r2SCAN meta-GGA gives CaBi2TeSe3 (Pnma) an atomic volume of 30.3 Å^3/atom.
r2SCANh gives LaSc(BH4)6 (R32) a theoretical E_gap of 5.11 eV.
r2SCAN meta-GGA gives the (10-10) facet of Zr3Rh2In3 (P-62m) a work function of 4.21 eV.
r2SCAN meta-GGA gives TlGeSe3 (P1) an enthalpy of formation of -0.36 eV per atom.
DFT (PBEsol) predicts that Ti3CoOs (I4mm) has a magnetization M of 0.00 μB per atom.
r2SCAN+rVV10 gives BiAl3Te6 (P63/mcm) an atomic volume of 30.7 Å^3/atom.
a learned potential, on a structure that the potential relaxed and DFT didn't predicts that BaB2C2 (I4/mcm) has an equilibrium volume V_0 from ML force field relaxation only (no DFT relaxation) of 13.09 Å^3/atom, a MLIP formation energy (MLIP-relaxed structure, no DFT relaxation) of -0.321 eV per atom and a ΔE_MLIP vs. competing phases (MLIP-relaxed, not DFT-relaxed) of 9 meV per atom.
DFT (PBEsol) gives AcVGe3 (P6_3/mmc) a theoretical E_gap of 0.00 eV.